When the reaction Al(CH3)3F* + MoO2F* → Al(CH3)2F* + MoO2(CH3)F* on Mo(110) is calculated with rev-vdW-DF2 (remark: this method missed its lab check; close to its periodic image, so may depend on the cell's size; only an estimate, as no saddle converged), the energy barrier measured from the isolated adsorbed reactants is 0.12 eV.
We ran RPBE//rev-vdW-DF2 on the reaction Ru(EtCp)(dmpd)* + O* → Ru(cyclo[C(CH2CH3)CCHCHCH])(dmpd)* + OH* on Ru(10-15) (dmpd: 2,4-dimethylpentadienyl) (remark: the barrier may be far too high, as the path may not begin at the reactant's lowest pose) and found that its energy barrier measured from the isolated adsorbed reactants is 2.24 eV.